DFT results

| compound | system | theory | remark | substitutional formation energy of H on the Ti site relative to ½ H<sub>2</sub>(g) and bulk Ti [eV] | energy of segregation from the corresponding site 5.1 Å deep to this site (negative if favorable) [eV] |
|---|---|---|---|---|---|
| H in place of one Ti atom 0.4 Å below the Si/Ti-terminated TiSi(210) surface | axes b < c < a, H sits at the side of the vacancy, whose formation is included | RPBE on rescaled rev-vdW-DF2 geometries | the same calculation in rev-vdW-DF2 missed its lab check on pure metals | 2.10 | -1.16 |